DFT results

1. Y₂(CN₂)₃ (yttrium carbodiimide) (R3̄c, No. 167), Nᵢ, in equilibrium with the phases into which the crystal would decompose: r2SCAN with HSE06 band edges (remark: further charges may be stable) defect formation energy ΔH_D,q (q = +1, E_F = E_V) 0.65 eV